Calculated properties

## MgAg3 (P4/mmm)
r2SCAN meta-GGA results
calculated E_gap: 0.00 eV

## wurtzite-derived orthorhombic SnZnN2 (Pna2_1), temperature: 300
Boltzmann equation in PET-MAD, on a structure that the potential relaxed and DFT didn't results
direction-averaged lattice thermal conductivity at 300 K from the phonon BTE with a machine-learning interatomic potential: 46.24 W/m·K
lattice contribution to the thermal conductivity at 300 K, maximum over all directions (Boltzmann transport, machine-learnt potential): 48.36 W/m·K
MLIP-BTE phonon thermal conductivity at 300 K, minimised over all directions: 43.38 W/m·K
ratio of maximum to minimum directional lattice thermal conductivity at 300 K from the Boltzmann transport equation with a machine learning interatomic potential: 1.11
orientation-averaged phonon thermal conductivity at 300 K excluding phonon-isotope scattering (BTE with MLIP force constants): 53.26 W/m·K
mean relative phonon linewidth at 300 K (BTE, machine-learning potential): 0.45 %